Simulation summary

compound, symmetry, functional, result
tantalum gallium carbide (Ta3GaC), "Cmcm, No. 63", r²SCAN, mean atoms-in-molecules (AIM) basin volume for Ta 14.8 Å^3; mean atoms-in-molecules (AIM) basin volume for Ga 17.3 Å^3; mean atoms-in-molecules (AIM) basin volume for C 11.2 Å^3
C16H12Cl4N2, "P21/c, No. 14", r2SCAN+rVV10, mean atoms-in-molecules (AIM) basin volume for C 9.8 Å^3; mean atoms-in-molecules (AIM) basin volume for H 6.6 Å^3; mean atoms-in-molecules (AIM) basin volume for N 14.0 Å^3; mean atoms-in-molecules (AIM) basin volume for Cl 28.6 Å^3